Simulation summary

crystal, case, theory, remark, shortest pseudocubic lattice parameter [angstrom], median of the three pseudocubic lattice parameters [angstrom], longest pseudocubic lattice parameter [angstrom]
La-doped monoclinic ZrO2 (P21/c) with La on 6.25% of cation sites and charge-compensating vacancies on 1.56% of O sites, "on a (111) polar-phase template at 0% epitaxial strain, in its own energetically favored orientation, one Zr30La2O63 quasirandom configuration", LDA, not checked against measurements, 4.923, 5.048, 5.271
Lu/Ta co-doped orthorhombic Pbcn HfO2 with 3.12% Lu and 3.12% Ta on the cation sites, "zero pressure, one Hf30LuTaO64 SQS", r²SCAN+rVV10, not checked against measurements, 4.902, 5.206, 5.717
antipolar orthorhombic (Pbca) Hf0.5Zr0.5O2 with Mg on 3.12% of the cation sites and compensating vacancies on 1.56% of the O sites, "clamped to the polar phase's (111) plane at -3% biaxial strain, in its own lowest orientation, one quasi-random Zr16Hf15MgO63 cell", r2SCAN, not checked against measurements, 4.981, 5.044, 5.189
antipolar o-HfO2 (Pbca) with 12.5% Dy cation substitution compensated by 3.12% vacancies on the O sublattice, "zero pressure, one Hf28Dy4O62 SQS", PBEsol, not checked against measurements, 5.042, 5.108, 5.243
antipolar orthorhombic (Pbca) ZrO2, "clamped to the polar phase's (001) plane at -2% biaxial strain, in its own lowest orientation", LDA, not checked against measurements, 4.916, 5.109, 5.215
La/Mo co-doped orthorhombic Pbcn HfO2 with 6.25% La and 3.12% Mo on the cation sites, "zero pressure, one Hf29La2MoO64 SQS", r2SCAN, not checked against measurements, 4.961, 5.236, 5.748
tetragonal (P42/nmc) ZrO2 with Sc on 6.25% of the cation sites and Nb on 6.25% of the cation sites, "stress-free, one quasi-random Zr28Sc2Nb2O64 cell", LDA, not checked against measurements, 5.019, 5.026, 5.108
Sc-doped monoclinic HfO2 (P21/c) with Sc on 6.25% of cation sites and charge-compensating vacancies on 1.56% of O sites, "on a (001) polar-phase template at +1% epitaxial strain, in its own energetically favored orientation, one Hf30Sc2O63 quasirandom configuration", r2SCAN, not checked against measurements, 5.080, 5.241, 5.292
Gd-doped monoclinic ZrO2 (P21/c) with Gd on 12.5% of cation sites and charge-compensating vacancies on 3.12% of O sites, "zero pressure, one Zr28Gd4O62 SQS", PBEsol, not checked against measurements, 5.180, 5.234, 5.330
antipolar orthorhombic (Pbca) Hf0.5Zr0.5O2 with Ga on 6.25% of the cation sites and compensating vacancies on 1.56% of the O sites, "clamped to the polar phase's (111) plane at +3% biaxial strain, in its own lowest orientation, one quasi-random Hf15Zr15Ga2O63 cell", LDA, not checked against measurements, 5.030, 5.073, 5.228
Gd-doped monoclinic HfO2 (P21/c) with Gd on 6.25% of cation sites and charge-compensating vacancies on 1.56% of O sites, "zero pressure, one Hf30Gd2O63 SQS", r²SCAN+rVV10, not checked against measurements, 5.135, 5.192, 5.298
Si-doped antipolar orthorhombic Pbca ZrO2 with 12.5% of the cation sites occupied by Si, "zero pressure, one Zr28Si4O64 SQS", r²SCAN+rVV10, not checked against measurements, 5.018, 5.089, 5.168
Mg-doped monoclinic ZrO2 (P21/c) with Mg on 3.12% of cation sites and charge-compensating vacancies on 1.56% of O sites, "on a (111) polar-phase template at +1% epitaxial strain, in its own energetically favored orientation, one Zr31MgO63 quasirandom configuration", PBEsol, not checked against measurements; the monoclinic phase is strongly distorted, 4.942, 5.100, 5.295
monoclinic (P21/c) Hf0.5Zr0.5O2 with Bi on 12.5% of the cation sites and compensating vacancies on 3.12% of the O sites, "stress-free, one quasi-random Hf14Zr14Bi4O62 cell", r2SCAN, not checked against measurements, 5.196, 5.225, 5.421
"barium-doped HfO2 in the polar Pca2_1 phase, Ba on 3.12% of cation sites with compensating V_O on 1.56% of O sites", "on a (001) polar-phase template at -2% epitaxial strain, in its own energetically favored orientation, one Hf31BaO63 quasirandom configuration", PBEsol, not checked against measurements, 4.920, 5.144, 5.267
"orthorhombic antipolar HfO2 (space group No. 61, Pbca) containing lanthanum on 12.5% and tungsten on 6.25% of its cation sites", "zero pressure, one Hf26La4W2O64 SQS", r2SCAN, not checked against measurements, 5.096, 5.140, 5.298
monoclinic P21/c Hf0.5Zr0.5O2 doped with 6.25% Ge on the cation sites, "on a (001) polar-phase template at +1% epitaxial strain, in its own energetically favored orientation, one Hf15Zr15Ge2O64 quasirandom configuration", r2SCAN, not checked against measurements, 5.079, 5.145, 5.355
antipolar o-Hf0.5Zr0.5O2 (Pbca) with 18.8% Al cation substitution compensated by 4.69% vacancies on the O sublattice, "zero pressure, one Hf13Zr13Al6O61 SQS", PBEsol, not checked against measurements, 4.992, 5.011, 5.140
antipolar orthorhombic (Pbca) ZrO2 with Nb on 12.5% of the cation sites and N on 6.25% of the anion sites, "stress-free, one quasi-random Zr28Nb4O60N4 cell", r2SCAN, not checked against measurements, 5.024, 5.088, 5.254
Sc/Ta co-doped tetragonal ZrO2 (P42/nmc) with 3.12% Sc and 3.12% Ta on the cation sites, "zero pressure, one Zr30ScTaO64 SQS", PBEsol, not checked against measurements, 5.063, 5.064, 5.177
t-Hf0.5Zr0.5O2 (space group P42/nmc) co-doped with 3.12% La and 3.12% Gd on cation sites plus 1.56% compensating V_O per O site, "zero pressure, one Hf15Zr15LaGdO63 SQS", r²SCAN+rVV10, "not checked against measurements; the tetragonal cell is distorted, and is tetragonal only on average", 5.108, 5.110, 5.194
"Al/F co-doped o-Hf0.5Zr0.5O2 (nonpolar Pbcn, Al on 3.12% of cation sites, F on 1.56% of anion sites)", "zero pressure, one Zr16Hf15AlO63F SQS", r²SCAN+rVV10, not checked against measurements, 4.944, 5.187, 5.669
Sc/Ta co-doped orthorhombic Pbcn Hf0.5Zr0.5O2 with 6.25% Sc and 6.25% Ta on the cation sites, "zero pressure, one Hf14Zr14Sc2Ta2O64 SQS", PBEsol, not checked against measurements, 4.923, 5.192, 5.696
t-Hf0.5Zr0.5O2 (space group P42/nmc) co-doped with 12.5% La and 6.25% Ge on cation sites plus 3.12% compensating V_O per O site, "zero pressure, one Hf13Zr13La4Ge2O62 SQS", r²SCAN+rVV10, "not checked against measurements; the tetragonal cell is distorted, and is tetragonal only on average", 5.124, 5.172, 5.207